{"formula": "H/Si(100)-(2×1) at one H per dimer atom", "case": "reaction Si-H* + SiH4 → Si-SiH3* + H2, A = 1.18 nm² per cell", "xc": "optB88-vdW//r2SCAN+rVV10", "remark": "r2SCAN+rVV10 missed its lab check on barriers", "activation barrier (from the adsorbed state) [eV]": 2.57, "transition-state energy (relative to the separated reactants) [eV]": 2.30}